{"compound": "TiNiAl2", "space_group": "Cmcm", "method": "r²SCAN", "λ_e-ph": 0.283, "electron MFP at 300 K [nm]": 6.314}
{"compound": "Pd10ZnIn", "space_group": "No. 12", "method": "MACE-MPA-0 (machine-learned potential)", "compression modulus [GPa]": 145}
{"compound": "SrAgCuZn", "space_group": "R3m", "method": "PET-OMAD-S (machine-learned potential)", "frequency of the lowest Γ-point optical mode (negative values denote imaginary frequencies) [cm⁻¹]": 73.04}
{"compound": "Ta3Mo5", "space_group": "No. 69", "method": "GGA-PBEsol", "remark": "without LO-TO splitting", "highest phonon wavenumber at q = 0 (without LO–TO splitting) [cm⁻¹]": 248}
{"compound": "HfTa2N", "space_group": "No. 129", "method": "GGA-PBEsol", "remark": "without LO-TO splitting", "highest phonon wavenumber at q = 0 (without LO–TO splitting) [cm⁻¹]": 578}
{"compound": "BaSrMg4Ag6", "space_group": "P6/mmm", "method": "r²SCAN", "enthalpy of formation [eV per atom]": -0.19}
{"compound": "Rb3AgI2", "space_group": "No. 71", "method": "HSE06", "mass per unit volume [g/cc]": 3.302, "average nearest-neighbor distance [Å]": 3.719, "unit-cell parameter a [Å]": 5.256, "cell parameter along the b axis [Å]": 7.454, "c-axis lattice parameter [Å]": 15.87, "average Ag-site bond length (6 nearest neighbors) [Å]": 3.739}
{"compound": "Zn3S2Te", "space_group": "No. 156", "method": "r²SCAN", "remark": "without LO-TO splitting", "highest phonon wavenumber at q = 0 (without LO–TO splitting) [cm⁻¹]": 331}
{"compound": "ordered Na0.5K0.5In0.5Ga0.5F3", "space_group": "No. 216", "method": "r²SCAN", "volume [Å^3/atom]": 14.3}
{"compound": "Ga3Al2P2Bi3", "space_group": "No. 160", "method": "MACE-MPA-0 (machine-learned potential)", "frequency of the lowest Γ-point optical mode (negative values denote imaginary frequencies) [cm⁻¹]": 22.37}
{"compound": "In2Al3As2Sb3", "space_group": "R3m", "system": "-1.5% biaxial strain in the (0001) plane", "method": "GGA-PBEsol", "volume [Å^3/atom]": 28.1}
{"compound": "ordered LiMg0.5Zn0.25Cd0.25As", "space_group": "No. 121", "method": "GGA-PBEsol", "enthalpy of formation [eV per atom]": -0.60}